DFT results

When a neutral P vacancy (site 3 of 4) in InGa6P7 in P1 (28-atom cell) is calculated with DFT (r2SCAN) (remark: doubtful: the moment doesn't fit the electron count, so bands are partly filled on this k-mesh), the net spin moment of the cell is 0.667 μB and the largest spin moment on one atom is 0.133 μB.
We ran DFT (r2SCAN) on the (001) surface of scheelite-type CsTcO4 in I41/a (7.0 Å film) and found that its mean distance to the nearest neighbour is 1.936 Å, its distance between the film's outermost nuclei is 5.178 Å and its shortest distance between two atoms is 1.705 Å.
When the neutral S self-interstitial (S_i) in NiNb2S6 in C2/m, no. 12 (27-atom cell) is calculated with r²SCAN+rVV10, the largest shift of a host atom is 0.159 Å.
We ran DFT (r2SCAN) on Ga substituting for Al in Y3CuAl3Si2 in P31m (1 in 9) and found that its density of states within about 0.4 eV of the Fermi level is 0.384 states/eV per atom.
When neutral antisite Pd on the Y sublattice (Pd_Y) in YPdGa2 in Cmcm, no. 63 (32-atom cell) is calculated with DFT (r2SCAN), the mean outward shift of the defect site's first shell of neighbours is -0.055 Å and the largest shift of a host atom is 0.227 Å.
When Ta3W3Mo2 in Immm, no. 71 is calculated with EAM (force field), the bulk modulus is 251 GPa.
When C replacing O (C_O) (site 3 of 4) in orthorhombic CaGe2O5 (1 in 20) is calculated with optB86b-vdW (remark: doubtful), the calculated widest gap near the Fermi level is 1.734 eV.
We ran DFT (r2SCAN) on a slab model of the (101) surface of LaSc5Zn4 (about 10 Å thick (on the ordered crystal's own axes)) and found that its work function is 3.53 eV.